Simulation summary

We ran TASK on r²SCAN+rVV10 geometries on an MFM capacitor at 0 V (ferroelectric: tetragonal P4mm BaTiO3 (001), both electrodes: Pt (001)) (13 cation planes thick, ending in BaO, fcc Pt strained to fit the film, abrupt single-domain model) (remark: the same calculation in r2SCAN+rVV10 missed its lab check; includes any change in the interface's bonding) and found that its ΔΦ_B for electrons (P away from electrode − P toward electrode) is -0.48 eV. When a shorted capacitor of tetragonal (P4mm) PbTiO3 (001) between TiN(001) electrodes (16 cation planes thick, ending in TiO2 below and PbO above, rock-salt TiN strained to fit the film, abrupt single-domain model, at the bottom electrode) is calculated with RPBE on r²SCAN+rVV10 geometries (remark: the same calculation in r2SCAN+rVV10 missed its lab check; the electrode is strained by up to 8.1%; sensitive to the k-mesh; carriers spilled into the film in r2SCAN+rVV10, so barriers and fields reflect a pinned band edge, not the interface; includes any change in the interface's bonding), the ΔΦ_B for electrons (P away from electrode − P toward electrode) is 0.28 eV. We ran LDA on r²SCAN+rVV10 geometries on a ferroelectric o-phase (Pca21) HfO2 (001) layer between two grounded B-terminated ZrB2 (0001) contacts (t_FE = 8 cation layers, ZrB2 (AlB2 type) strained to the FE, abrupt interfaces, single domain, P referenced to Fm-3m fluorite) (remark: the same calculation in r2SCAN+rVV10 missed its lab check; includes any change in the interface's bonding) and found that its ΔΦ_B for electrons (P away from electrode − P toward electrode) is -0.66 eV. When the HfN/Al0.67Sc0.33N/HfN stack in short circuit ((0001)-oriented wurtzite film, Hf-terminated (111) electrodes) (film thickness 8 cation planes, less abundant cation ordered in zigzag chains, rock-salt-structured HfN strained in-plane to match the film, atomically sharp interfaces, single-domain state) is calculated with r²SCAN+rVV10 (remark: this method missed its lab check; a band edge is near the Fermi level in r2SCAN+rVV10, so carriers may spill into the film; includes any change in the interface's bonding), the ΔΦ_B for electrons (P away from electrode − P toward electrode) is 0.46 eV, the thick-film-scaled ΔΦ_B for electrons (P away from electrode − P toward electrode) is 0.48 eV and the effective charge-screening length l_eff is 0.020 Å. We ran TASK on r²SCAN+rVV10 geometries on a shorted capacitor of wurtzite Al0.67Sc0.33N (0001) between Pt(111) electrodes (10 cation planes thick, ordered alloy with zigzag chains of the rarer cation, fcc Pt strained to fit the film, abrupt single-domain model) (remark: the same calculation in r2SCAN+rVV10 missed its lab check; includes any change in the interface's bonding) and found that its ΔΦ_B for electrons (P away from electrode − P toward electrode) is -0.34 eV. When the short-circuited Pt/o-ZrO2/Pt heterostructure (polar Pca2_1 phase, all layers (111)-oriented) (6 cation layers, mismatch taken up by straining the fcc Pt, abrupt interfaces, no domain walls, P = 0 taken at cubic fluorite) is calculated with PBEsol with a finer k-mesh on r²SCAN+rVV10 geometries (remark: the same calculation in r2SCAN+rVV10 missed its lab check; includes any change in the interface's bonding), the ΔΦ_B for electrons (P away from electrode − P toward electrode) is 0.07 eV. We ran RPBE on r²SCAN+rVV10 geometries on a shorted SrVO3(001)/BaTiO3(001)/SrVO3(001) MFM stack (tetragonal P4mm ferroelectric, SrO electrode termination) (thickness 17 cation planes, terminated by TiO2, SrVO3 in the cubic perovskite structure strained to match the ferroelectric, abrupt junctions, single-domain state) (remark: the same calculation in r2SCAN+rVV10 missed its lab check; sensitive to spin; carriers spilled into the film in r2SCAN+rVV10, so barriers and fields reflect a pinned band edge, not the interface; includes any change in the interface's bonding) and found that its ΔΦ_B for electrons (P away from electrode − P toward electrode) is 0.56 eV. We ran PBEsol with a finer k-mesh on r²SCAN+rVV10 geometries on a wurtzite AlN(0001) film sandwiched between two Mo(110) electrodes under short-circuit boundary conditions (single-domain film of 8 cation layers, sharp interfaces, bcc Mo electrodes strained to the film lattice) (remark: the same calculation in r2SCAN+rVV10 missed its lab check; includes any change in the interface's bonding) and found that its ΔΦ_B for electrons (P away from electrode − P toward electrode) is -0.55 eV. We ran PBEsol on r²SCAN+rVV10 geometries on a wurtzite AlN(0001) film sandwiched between two Ni(110) electrodes under short-circuit boundary conditions (single-domain film of 8 cation layers, abrupt interfaces, fcc-Ni coherently strained to the film) (remark: the same calculation in r2SCAN+rVV10 missed its lab check; includes any change in the interface's bonding) and found that its ΔΦ_B for electrons (P away from electrode − P toward electrode) is 0.53 eV. When a shorted capacitor of tetragonal (P4mm) PbTiO3 (001) between RuO2-ended SrRuO3(001) electrodes (17 cation planes thick, ending in PbO, cubic perovskite SrRuO3 strained to fit the film, abrupt single-domain model, with Sr in place of all the outermost cations at its top interface, at the bottom electrode) is calculated with TASK on r²SCAN+rVV10 geometries (remark: the same calculation in r2SCAN+rVV10 missed its lab check; carriers spilled into the film in r2SCAN+rVV10, so barriers and fields reflect a pinned band edge, not the interface; sensitive to spin; a band edge is near the Fermi level in r2SCAN+rVV10, so carriers may spill into the film; includes any change in the interface's bonding), the ΔΦ_B for electrons (P away from electrode − P toward electrode) is 1.12 eV. We ran PBEsol with a finer k-mesh on r²SCAN+rVV10 geometries on a ferroelectric o-phase (Pca21) HfO2 (001) layer between two grounded N-terminated TaN (111) contacts (d = 8 cation planes, B1-phase TaN strained to be commensurate with the film, one domain, abrupt junctions, P referred to the cubic fluorite parent phase) (remark: the same calculation in r2SCAN+rVV10 missed its lab check; an electrode reconstructed; includes any change in the interface's bonding) and found that its ΔΦ_B for electrons (P away from electrode − P toward electrode) is -1.41 eV. We ran RPBE on r²SCAN+rVV10 geometries on a ferroelectric o-phase (Pca21) Hf0.5Zr0.5O2 (111) layer between two grounded Mo-terminated MoN (0001) contacts (ferroelectric: ordered alloy, 6 cation layers, single domain, electrodes: NiAs-type MoN strained to the ferroelectric, interfaces: abrupt, polarization reference: cubic fluorite) (remark: the same calculation in r2SCAN+rVV10 missed its lab check; the electrode is strained by up to 5.4%; includes any change in the interface's bonding) and found that its ΔΦ_B for electrons (P away from electrode − P toward electrode) is 0.25 eV.